CrMo3C2N2 (space group P3m1) by WC (remark: doubtful: it includes the strain energy of another functional's geometry) => formation energy -0.37 eV per atom
ZnN3 (space group P21/c) by PET-OMat-S+D3(BJ) (machine-learned potential) => formation energy 0.31 eV per atom
ordered Mg0.5Cd0.5Pt2Ga (space group Cmmm) by DFT (PBEsol) => formation energy -0.57 eV per atom
SrMg3Ge8O20 (space group Pm) by DFT (PBEsol) => formation energy -2.06 eV per atom